Computed values

* tetragonal Rh2LaP2 (P4/nmm): r2SCAN shear modulus of elasticity 73 GPa, Young modulus 190 GPa
* CeIrGa (P4/nmm): r2SCAN net magnetization 0.4 Bohr magnetons per atom
* tetragonal protactinium tetrabromide (I41/amd): r2SCAN heat of formation -1.7 eV/atom; vs observed: formation enthalpy -197 kcal/mol (single crystal, 298 K)
* tetragonal Mn2Rb3Cl7 (I4/mmm): r2SCAN+U density 3.02 g/cm³, E_hull (compound itself excluded from the hull) -3 meV atom⁻¹; vs observed: density 3.06 g/cm³ (Sr3Ti2O7 type, X-ray density)